Relaxed structures from a DFT study of OH adsorbed on bare GaSb(110)

They can include metastable forms and reference structures, such as a clean host or a free molecule. Learned potentials proposed many of the starting structures, and made any amorphous part.

A slab (Ga30HOSb30, net moment 1 μB), relaxed in r2SCAN+rVV10 with the first 24 atoms held:
62
Lattice="12.9496 0 0 0 12.209 0 0 0 26" pbc="T T F"
Sb 2.157 4.775 5.002
Sb 6.475 4.777 5
Sb 10.793 4.775 5.002
Sb 2.159 10.876 5
Sb 6.475 10.875 5.001
Sb 10.791 10.876 5
Ga 0 3.484 5.759
Ga 4.317 3.487 5.758
Ga 8.633 3.487 5.758
Ga 0 9.585 5.756
Ga 4.316 9.586 5.758
Ga 8.633 9.586 5.758
Sb 0 1.48 7.437
Sb 4.318 1.482 7.436
Sb 8.632 1.482 7.436
Ga 2.156 6.043 7.356
Ga 6.475 6.041 7.355
Ga 10.794 6.043 7.356
Sb 0 7.59 7.443
Sb 4.316 7.584 7.438
Sb 8.634 7.584 7.438
Ga 2.16 12.147 7.351
Ga 6.475 12.145 7.352
Ga 10.789 12.147 7.351
Ga 4.328 3.04 9.583
Ga 8.63 3.029 9.595
Ga 12.942 3.035 9.584
Sb 2.16 4.563 9.559
Sb 6.48 4.58 9.588
Sb 10.788 4.578 9.591
Ga 0.003 9.142 9.598
Ga 4.325 9.134 9.595
Ga 8.63 9.126 9.595
Sb 2.165 10.683 9.588
Sb 6.479 10.685 9.589
Sb 10.783 10.675 9.583
Sb 12.937 1.442 11.707
Sb 4.309 1.54 11.735
Sb 4.348 7.575 11.747
Sb 8.623 7.569 11.742
Sb 8.617 1.49 11.756
Ga 10.796 6.046 11.822
Ga 2.18 6.054 11.767
Sb 0.012 7.581 11.752
Ga 10.761 12.133 11.813
Ga 2.194 12.161 11.815
Ga 6.444 12.158 11.821
Ga 6.484 5.987 11.855
Ga 12.849 3.434 13.393
Ga 0.006 9.602 13.417
Ga 4.341 9.593 13.414
Ga 8.625 9.587 13.406
Ga 8.637 3.485 13.458
Ga 4.631 3.009 13.943
Sb 2.257 4.438 13.855
Sb 6.523 4.803 14.229
Sb 10.79 4.792 14.195
Sb 2.176 10.882 14.161
Sb 6.484 10.898 14.181
Sb 10.787 10.874 14.169
H 3.909 1.232 15.322
O 4.593 1.908 15.375

A slab (Ga30HOSb30, net moment 1 μB), relaxed in r2SCAN+rVV10 with the first 24 atoms held:
62
Lattice="12.9496 0 0 0 12.209 0 0 0 26" pbc="T T F"
Sb 2.157 4.775 5.002
Sb 6.475 4.777 5
Sb 10.793 4.775 5.002
Sb 2.159 10.876 5
Sb 6.475 10.875 5.001
Sb 10.791 10.876 5
Ga 0 3.484 5.759
Ga 4.317 3.487 5.758
Ga 8.633 3.487 5.758
Ga 0 9.585 5.756
Ga 4.316 9.586 5.758
Ga 8.633 9.586 5.758
Sb 0 1.48 7.437
Sb 4.318 1.482 7.436
Sb 8.632 1.482 7.436
Ga 2.156 6.043 7.356
Ga 6.475 6.041 7.355
Ga 10.794 6.043 7.356
Sb 0 7.59 7.443
Sb 4.316 7.584 7.438
Sb 8.634 7.584 7.438
Ga 2.16 12.147 7.351
Ga 6.475 12.145 7.352
Ga 10.789 12.147 7.351
Ga 0.004 3.029 9.594
Ga 4.307 3.041 9.579
Ga 8.638 3.035 9.584
Sb 2.155 4.581 9.589
Sb 6.471 4.565 9.56
Sb 10.795 4.574 9.588
Ga 4.308 9.136 9.596
Ga 8.625 9.135 9.595
Ga 12.948 9.132 9.598
Sb 2.153 10.686 9.589
Sb 6.468 10.684 9.595
Sb 10.791 10.674 9.582
Sb 8.643 1.443 11.706
Sb 4.327 1.527 11.717
Sb 0.005 7.571 11.743
Sb 8.62 7.574 11.748
Sb 0.012 1.486 11.752
Ga 2.152 6.005 11.846
Ga 10.785 6.043 11.816
Ga 6.449 6.053 11.772
Sb 4.29 7.589 11.757
Ga 10.816 12.131 11.814
Ga 2.186 12.158 11.822
Ga 6.444 12.153 11.835
Ga 8.715 3.432 13.395
Ga 12.928 3.485 13.446
Ga 0.01 9.59 13.405
Ga 4.312 9.611 13.43
Ga 8.61 9.596 13.41
Ga 3.988 2.998 13.895
Sb 6.36 4.44 13.862
Sb 2.1 4.8 14.213
Sb 10.78 4.791 14.191
Sb 2.151 10.902 14.18
Sb 6.47 10.901 14.193
Sb 10.788 10.862 14.162
O 4.163 1.72 15.173
H 3.722 1.938 15.999
